{"compound": "clean m-HfO₂(001)", "system": "surface Hf atom (bonded to 6 O, and to O of the adsorbate; 1.1 Å below the adsorbate-free surface's top heavy atom) beside reacted acetylacetone (enol) (split into C5H7O2 (on Hf) and H (on O)), θ = 0.95 nm⁻²", "method": "r2SCAN ΔSCF on r2SCAN+rVV10 geometries", "remark": "its lab check passed, but had no case like this; the surface is metastable, as it has a lower form; its calibration, in a metal, may not carry over; other products may be lower; less sure for a transition metal in a compound", "binding energy E_b of the hafnium 4f7/2 level with respect to the vacuum level of the surface without adsorbates (calibrated to one measured line) [eV]": 22.06}